[r2SCAN] CaPb2Te3 [C2/m]: energy relative to the Immm order = 3.652 meV/atom
[optB88-vdW] copper iron disulfide [I-4], under uniaxial strain of +4.5% in the [001] direction, other dimensions fixed: density of states within about 0.2 eV of the Fermi level = 0.249 states/eV per atom, largest spin moment on one atom = 2.920 μB; vs experiment: unstrained CuFeS2 (I-42d): ordered moment 3.85 μB (for Fe)